Q: What does CCSD(T)//ωB97X-D3(BJ) give for the gas-phase dissociative electron attachment e⁻ + InCpCl2 → InCpCl⁻ + Cl (remark: not checked against measurements)?
A: The thermodynamic threshold (T = 0 K) is 0.54 eV.

Q: What does PBEsol on rescaled r2SCAN geometries give for P at a vacancy trap on the Ni sublattice of orthorhombic dinickel silicide (#62) (most stable inequivalent Ni site, 8 Ni neighbours around P, a single Si moved off its own site onto an Ni site, including the vacancy formation energy, gaseous P2 as P source, Ni removed to elemental Ni) (remark: not checked against measurements)?
A: The solution energy without ZPE correction is 0.70 eV and the solution energy including r2SCAN zero-point energy is 0.73 eV.

Task: estimate the HSE06 on r2SCAN geometries result for a hydroxyl's O at an O vacancy holding two H (charge +2) in In-Zn-O in the amorphous phase (In:Zn at. ratio 1:2) (remark: such values missed their lab check; a learned potential made the glass).
Answer: ¹⁷O C_Q magnitude (mean of 7 sites) 5.47 MHz, smallest absolute ¹⁷O quadrupole coupling constant C_Q among 7 sites 4.37 MHz, 7-site maximum of the magnitude of C_Q = eQV_zz/h for O-17 6.48 MHz and variability (1 SD) in the magnitude of the ¹⁷O QCC (C_Q) across 7 sites 0.79 MHz

Task: estimate the rev-vdW-DF2 result for an ordered monolayer of the sulfonic acid C6H6O3S (R-SO3H → RSO3* + H*, R = phenyl, H* on a surface anion) on pristine AlN(10$\bar{1}$0) (remark: this kind of calculation missed its lab check).
Answer: surface coverage that minimizes the energy per molecule (out of 2.59, 3.24 and 4.32) 3.24 molecules/nm²

Q: What does HSE06+rVV10 on r2SCAN+rVV10 geometries give for Hf adatom on a free-standing 1H-MoTe$_2$ monolayer containing a single top-layer Te vacancy (remark: not checked against measurements; assumes that the spin changes freely; leaving the opening costs more)?
A: The crossing barrier from the upper face to the lower face, with the landed adatom as initial state is 1.60 eV and the through-sheet diffusion barrier from below, starting at the landing site is 1.74 eV.

Task: estimate the harmonic transition-state theory on r2SCAN+rVV10//rev-vdW-DF2 result for the dissociation step *Hf(CH$_3$)$_2$ → *Hf(CH$_3$) + *CH$_3$ on the (100) facet of HfN terminated by both Hf and N (remark: the same calculation in rev-vdW-DF2 missed its lab check on barriers).
Answer: log10(k$_1$/s⁻¹), forward step, T = 200 °C -1.7, log10(k$_1$/s⁻¹), forward step, T = 300 °C 0.8, log10(k$_1$/s⁻¹), forward step, T = 400 °C 2.6 and log10 of the reverse rate coefficient in s⁻¹ per surface site at 300 °C, for unit coverages of the reacting species 7.0

Q: What does r²SCAN give for cubic cadmium telluride (#216) (shear plane (001), shear direction [100], remaining stresses zero)?
A: The true stress in shear at 28% strain is 4.69 GPa.

Q: What does r2SCAN ΔSCF on r2SCAN+rVV10 geometries give for an O atom (bonded to C and Ti) of intact adsorbed Ti(OiPr)4 on pristine NiSi(010) in the Pnma setting with b as the smallest lattice parameter (coverage 0.44 × 10¹⁴ cm⁻²) (remark: not checked against measurements; the thin slab distorts; the surface is metastable, as it has a lower form; partly dissociated, with a bond stretched by over 18%)?
A: The core-level O 1s binding-energy shift (relative to O bonded to C and Ti in gaseous Ti(OiPr)4, after adding the adsorbate-free surface's work function) is 0.18 eV, the initial-state part of the O 1s shift (relative to O bonded to C and Ti in gaseous Ti(OiPr)4, after adding the adsorbate-free surface's work function) is 2.30 eV and the final-state (screening) part of the O 1s shift (relative to O bonded to C and Ti in gaseous Ti(OiPr)4, after adding the adsorbate-free surface's work function) is -2.12 eV.

Task: estimate the HSE06 on r2SCAN geometries result for an O atom (bonded to 1 In, 1 Ga and 1 Zn; 2.82 Å from the defect) at an O vacancy (charge +2; the missing O was bonded to 1 In and 2 Ga; nearest metals Ga at 2.6 Å, In at 2.6 Å, Ga at 2.8 Å, Ga at 3.0 Å and Ga at 3.2 Å) in amorphous multicomponent oxide with In, Ga and Zn cations in a mole ratio of 1:4:1 (remark: such values missed their lab check; a learned potential made the glass).
Answer: ¹⁷O quadrupole coupling constant (C_Q) 6.44 MHz

Q: What does DD-PBE0 on HSE06 geometries give for the Ti-B pair (Ti$_{\mathrm{Mg}}$–B$_{\mathrm{Mg}}$) in magnesium oxide (charge +1, spin 1, about C1 symmetry, nucleus: Ti with 6 O at 2.08 to 2.25 Å, part of the defect and with the most spin) (remark: transition-metal guests' couplings missed their lab check; the orbital term is left out, and may be large)?
A: The axial component of the ⁴⁷Ti hyperfine tensor, (A∥ − a$_{iso}$)/2 is -7.63 MHz.

Task: estimate the ωB97M-V/C-PCM//B3LYP-D4 with no outer waters result for the complexation of aqueous TeO(OH)$_2$(H$_2$O) by C$_6$H$_6$O$_2$ to form Te(C$_6$H$_4$O$_2$)(OH)$_2$ plus 2 H$_2$O (ligand, in any protonation state: catecholate) (remark: not checked against measurements, and ωB97M-V/SMD's mean absolute error on binding constants is 9.3 log units).
Answer: decadic logarithm of K$_{eq}$ at 25 °C 4.5

Task: estimate the HSE06 on r2SCAN geometries result for interstitial F at the threading edge (a-type) dislocation in GaN (P63mc) (Burgers vector 1/3⟨11-20⟩, line along [0001], glide plane (1-100), core structure: 8 ring, one defect per 10.4 Å of line) (remark: the same calculation in r2SCAN missed its lab check in Si; the clean core has a lower form, which was corrected for; the core shifts or is rebuilt, so it depends on the defects' spacing).
Answer: dislocation binding energy for a Fermi level 0.65 eV above the valence band maximum, positive if attractive 3.87 eV and dislocation binding energy for a Fermi level 2.84 eV above the valence band maximum, positive if attractive 3.92 eV

Q: What does HSE06 ΔSCF on r2SCAN+rVV10 geometries give for a C atom (in a molecule with no bond to the surface; bonded to 3 H and C; one of 2 alike) of intact adsorbed iPrOH on Si(100)-(2×1), with one OH and one H on each dimer, and every OH on the same side of the row (coverage 0.85 per nm²) (remark: not checked against measurements; the surface is metastable, as it has a lower form)?
A: The C 1s chemical shift with respect to C bonded to 3 H and C in isopropyl alcohol vapor, averaged over 2 atoms is -1.27 eV.

Task: estimate the r2SCAN-D4/SMD//B3LYP-D4 with no outer waters result for the aqueous conversion of [Ti(C2H8O7P2)(OH)2(H2O)2]²⁺ (octahedral, singlet, ligand bound by 2 phosphoryl O, protonated at alcohol O and phosphoryl O ×4) to [Ti(C2H6O7P2)(H2O)5]²⁺ (pentagonal bipyramidal, singlet, ligand bound by 2 phosphoryl O, protonated at alcohol O and phosphoryl O ×2) (balanced by liquid water; ligand, in any protonation state: 1-hydroxyethane-1,1-diphosphonate) (remark: not checked against measurements).
Answer: ΔG°(25 °C) 26.5 kJ mol⁻¹

Task: estimate the HISS result for C on O's site next to F on O's site in α-quartz SiO2 (P3221) (net spin 0 μB at charge +3 and 1 μB at charge +2) (remark: one charge is never the lowest (negative U); the pair isn't bound at some charges; an unsure charge correction; this method missed its lab check).
Answer: ε(+3/+2) − E$_v$ 1.70 eV and E$_c$ − ε(+3/+2) 7.28 eV

Task: estimate the RPBE//rev-vdW-DF2 result for Nb(CH$_3$)$_3$Cl$_2$* → Nb(CH$_2$)(CH$_3$)$_2$Cl$_2$* + H* on NbSi$_2$(10$\bar{1}$2), Si-terminated, 3.3 N(CH$_3$)$_2$ nm⁻² precoverage (surface cell area 1.53 nm²) (remark: the layer rearranges into a higher form than its reference, and a lower one may exist; the search may have missed a lower arrangement of the layer).
Answer: transition-state energy relative to the gas-phase reactant 2.51 eV and difference in gas-referenced transition-state energy between the covered and clean surfaces (covered − clean) 1.58 eV

Q: What does PBEsol on r2SCAN geometries give for an added Mo atom in a-Zr$_2$Al$_2$O$_7$ (net charge +6, Fermi energy at midgap, cell average over ground-state sites) (remark: not checked against measurements; a learned potential made the glass)?
A: The insertion energy relative to bulk Mo is 2.94 eV and the solution energy relative to a free molybdenum atom is -4.18 eV.

Q: What does r²SCAN give for the H-vacancy pair (H$_{\mathrm{i}}$–Vac$_{\mathrm{Zn}}$) in zinc telluride (lowest-energy configuration for each charge state) (remark: not checked against measurements)?
A: The algebraically smallest eigenvalue of P$_{ij}$, the elastic dipole tensor, in the 0 charge state (positive if the crystal expands) is -4.6 eV, the median of the three elastic dipole tensor eigenvalues for the defect with charge 0 (positive when the crystal tends to expand) is -1.1 eV and the largest principal value of the elastic dipole tensor in charge state 0 (positive for lattice expansion) is -0.5 eV.

Task: estimate the r2SCAN+rVV10 result for polar o-Hf$_{0.5}$Zr$_{0.5}$O$_2$ with 12.5% of the cations replaced by Gd and 3.12% of the O sites left vacant as compensation ((001) film, +2% biaxial strain, Hf$_{14}$Zr$_{14}$Gd$_4$O$_{62}$ SQS cell, homogeneous polarization switching with polar and spacer layers interchanged) (remark: 4f levels left out).
Answer: transition-state cell volume normalised by the number of cation sites 35.34 Å³ and theoretical band gap (at the transition state) 4.3 eV

Task: estimate the PBEsol on r2SCAN geometries result for In impurity in hexagonal pentatitanium trisilicide (#193) (element-rich limits at μ$_i$ = μ$_i$(pure element) or where a vacancy formation energy reaches zero, other compounds neglected) (remark: not checked against measurements; this route is in doubt).
Answer: activation energy for interstitial diffusion at equilibrium under Ti-rich conditions, referenced to the most stable site 3.78 eV and activation energy for interstitial diffusion at equilibrium under Si-rich conditions, referenced to the most stable site 3.45 eV

Task: estimate the GGA-PBEsol result for the band of the bend of OH bonded to Hf (one mode per cell) at the reacting site after the step O-H* + O-Hf(OH)3* → (O)2Hf(OH)2* + H2O (earlier: HfCl4 binds at O-H and loses Cl as HCl, then H2O replaces the grafted group's Cl with OH, releasing HCl (three times)) on hydroxylated α-Al$_2$O$_3$(0001) surface with 15.3 bridging OH groups per nm² (cell area 1.4 nm²) (remark: not checked against measurements; the product may have lower forms).
Answer: per-cell infrared absorption intensity for light polarized normal to the surface 14 km/mol

Task: estimate the HSE06 result for Cl on As's site in zinc-blende GaAs (F-43m) (net spin 1 μB at charge +1 and 0 μB at charge 0) (remark: one charge is never the lowest (negative U); one vibration describes it poorly; such values missed their lab check).
Answer: effective vibrational energy ħΩ of the charge +1 state along the +1/0 configuration coordinate 11 meV, S$_{HR}$ in charge state 0, from the geometry of charge state +1 43 and effective vibrational energy ħΩ of the charge 0 state along the +1/0 configuration coordinate 16 meV

Task: estimate the RPBE//rev-vdW-DF2 result for SiF$_3$N(CH$_3$)$_2$(ads) → N(CH$_3$)$_2$(ads) + SiF$_3$(ads) on ZrSi$_2$(021) (Si termination, axis order c < a < b) (remark: not checked against measurements).
Answer: surface reaction energy ΔE, each adsorbate in its own cell -0.67 eV

Task: estimate the r²SCAN result for the Zr-Si pair (Zr$_{\mathrm{La}}$–Si$_{\mathrm{La}}$) in hexagonal lanthanum oxide (#164) (charge +2, C1 but nearly Cs symmetry, local vibrational mode: the 4th highest of 4 found about its light atoms) (remark: its lab check passed, but had no case like this).
Answer: change in harmonic wavenumber when the defect's silicon-28 atom is replaced by silicon-30 -6.3 1/cm